{"formula": "defect complex of an oxygen vacancy and an added nitrogen atom near the a-Al2O3/a-InGa3Zn2O8 heterointerface", "case": "in the amorphous InGa3Zn2O8, 1.1 Å away from interface 1", "xc": "HISS", "remark": "one site in one model; a metastable level in HSE06; the glass itself may hold the carrier; includes a wider rearrangement of the stack; the same calculation in HSE06 missed its lab check", "transition level above valence band of amorphous InGa3Zn2O8 (+2/+1) [eV]": 3.10}
{"formula": "V_O near the a-HfO2/a-InGa3Zn2O8 interface", "case": "site with 1 Ga, 1 In and 1 Zn neighbors in amorphous InGa3Zn2O8, 2.6 Å away from interface 2", "xc": "HISS", "remark": "one site in one model; a metastable level in HSE06; the glass itself may hold the carrier; the same calculation in HSE06 missed its lab check", "transition level above valence band of amorphous InGa3Zn2O8 (+1/0) [eV]": 2.98}